r²SCAN+rVV10 gives initially bare amorphous-phase InGaZnO4 with 12.0 × 10¹⁴ S atoms/cm² incorporated in place of O (1.16 nm² cell) (remark: a rebuilt layer, which a real surface needn't reach; one patch of a glass that a learned potential made; the slab may be too thin) a ΔV_vac relative to the unmodified surface, referenced to the bulk-like potential in the slab interior of 0.36 eV.